Calculated properties

CaHgBi (F-43m), neutral O interstitial, 24-atom cell by DFT (PBEsol) -> D(E) averaged from about 0.4 eV below to about 0.4 eV above E_F 0.471 states/eV per atom
TaMoN₂ (P3m1), Nb at the Mo position (Nb_Mo) (site 2 of 2), 1-in-8 replacement by DFT (PBEsol) -> D(E) averaged from about 0.4 eV below to about 0.4 eV above E_F 0.304 states/eV per atom
YIn₃N₄ (Pm3̄m), neutral In-on-Y antisite (In_Y), 32-atom host supercell by DFT (LDA) -> D(E) averaged from about 0.4 eV below to about 0.4 eV above E_F 0.040 states/eV per atom
tetragonal tungsten disilicide (I4/mmm), Nb at the W position (Nb_W), doped at 1 in 9, biaxially strained by -2.4% in the (001) plane by DFT (PBE) -> D(E) averaged from about 0.4 eV below to about 0.4 eV above E_F 0.183 states/eV per atom
NiAs-type NiTe (P63/mmc), (11-20) surface, 9.9 Å film by DFT (r2SCAN) -> D(E) averaged from about 0.4 eV below to about 0.4 eV above E_F 0.697 states/eV per atom
dicopper antimonide (Cu₂Sb) (P4/nmm), Fe at the Cu position (Fe_Cu) (12-fold site), 1-in-16 replacement by DFT (PBEsol) -> D(E) averaged from about 0.4 eV below to about 0.4 eV above E_F 0.370 states/eV per atom, DOS spin polarization near E_F -16.64 %, total magnetization of the cell 2.334 Bohr magnetons, maximum atom-resolved spin moment 2.230 Bohr magnetons
ordered Sn₀.₅Ge₀.₂₅Si₀.₂₅ (P3m1) by DFT (LDA) -> D(E) averaged from about 0.4 eV below to about 0.4 eV above E_F 0.147 states/eV per atom
IrCoNiAl3 (P4mm), neutral Ni vacancy, 24-atom cell by DFT (PBE) -> D(E) averaged from about 0.4 eV below to about 0.4 eV above E_F 0.374 states/eV per atom, DOS spin polarization near E_F 10.69 %, total magnetization of the cell 1.618 Bohr magnetons, maximum atom-resolved spin moment 0.466 Bohr magnetons
molybdenum digermanide (MoGe₂) (Pnma), W at the Mo position (W_Mo), 12.5% W-doped by DFT (PBE) -> D(E) averaged from about 0.4 eV below to about 0.4 eV above E_F 0.154 states/eV per atom
Zr₂InC MAX phase, neutral vacant In site (Va_In), 32-atom host supercell by DFT (r2SCAN) -> D(E) averaged from about 0.4 eV below to about 0.4 eV above E_F 0.365 states/eV per atom
YCoNi₄ (Cmmm) by DFT (PBE) -> D(E) averaged from about 0.4 eV below to about 0.4 eV above E_F 1.133 states/eV per atom, DOS spin polarization near E_F -46.74 %, maximum atom-resolved spin moment 1.380 Bohr magnetons
Sn3N2P2 (P21/m) by DFT (r2SCAN) -> D(E) averaged from about 0.4 eV below to about 0.4 eV above E_F 0.047 states/eV per atom